Simulation summary

crystal & system & method & remark & result \\
\hline
S vacancy in freestanding monolayer 1T-PtS$_2$ & - & HSE06 & such sites, shapes and spins missed their lab check & total magnetic moment (spin only) in charge state +1 1 μB; total magnetic moment (spin only) in charge state 0 0.0 μB; total magnetic moment (spin only) in charge state -1 1 μB \\
gas-phase NbCl$_5$ + SiH$_3$ abstraction product complex before separation into NbCl$_4$ and SiH$_3$Cl & doublet & PBE0-D3(BJ)//ωB97X-D3(BJ) & not checked against measurements & relative enthalpy ΔH at 298 K (isolated reactants taken as zero) -183.5 kJ/mol \\
alpha-cristobalite SiO$_2$ (101) surface carrying 4.9 × 10¹⁴ NH$_2$/cm² & loss peak (mostly the symmetric N-H stretch of weakly hydrogen-bonded NH2 bonded to Si) in the infrared difference spectrum (after less before, reacting groups only, field normal to the surface, 20 cm-1 line width) of the step N-H* + HfCl4 → N-HfCl3* + HCl, 1.6 nm² cell & r2SCAN+rVV10 & such values missed their lab check in r2SCAN+rVV10; one of several forms of this termination; the product may have lower forms & harm. freq. 3421 cm⁻¹ \\
GaN in the NaCl (B1) structure containing 25% zinc and 25% hafnium on the metal sites & stress-free, one quasi-random Ga24Zn12Hf12N48 cell & r2SCAN & not checked against measurements & a 4.364 Å \\
OSG (SiCOH) with one methyl group per three Si atoms (modeled as Si$_{30}$C$_{10}$O$_{55}$H$_{30}$) & reaction Si-CH3 + NH3 → Si-NH2 + CH4 of one molecule with one Si-CH3 bond, at one 1.83 Å bond picked as typical, with the attacked Si bonded to 3 O and 1 C, and the leaving C to 3 H and 1 Si at angles of 110°, 111° and 111° to the bond & rev-vdW-DF2 on r2SCAN+rVV10 geometries & barely checked against measurements; the glass is a bond-switching model; probably about 0.2 eV too low, to judge by coupled cluster on molecules & TS energy (relative to the isolated molecule and bare glass) 2.03 eV; E$_{act}$ with respect to the molecule's most favorable state next to the bond 2.40 eV \\
Si & point defect Nb$_{Si}$, charge -1, 2 unpaired electrons, no free-carrier scattering, 1e20 defects/cm³ & r2SCAN + T-matrix and Boltzmann transport & this method missed its lab check on dopants that give free carriers; leaves out scattering by the defect's spin or reorientation & phonon thermal conductivity at 200 K 97.4 W m⁻¹ K⁻¹; phonon thermal conductivity at 400 K 55.2 W m⁻¹ K⁻¹; phonon thermal conductivity at 600 K 39.7 W m⁻¹ K⁻¹ \\
[Bi(H$_2$O$_2$)(OH)(H$_2$O)$_4$]²⁺ + HO$_2$⁻ = [Bi(HO$_2$)$_2$(H$_2$O)$_4$]⁺ + H$_2$O (aqueous) & ligand, in any protonation state: peroxide & ωB97M-V/SMD//B3LYP-D4 with 12 explicit outer waters plus a DLPNO-CCSD(T) correction found without them & the same calculation in ωB97M-V/SMD missed its lab check; the method's mean absolute error on like measurements is 2.3 log units & log K for binding at 25 °C 9.7 \\
CH$_3$ adsorbed on the Al/Rh termination of RhAl(110) & - & detailed balance with unit sticking on RPBE//rev-vdW-DF2 & the same calculation in rev-vdW-DF2 missed its lab check on binding energies & lg(k$_{des}$/s⁻¹) at T = 200 °C 2.9; lg(k$_{des}$/s⁻¹) at T = 300 °C 5.2; lg(k$_{des}$/s⁻¹) at T = 400 °C 6.8 \\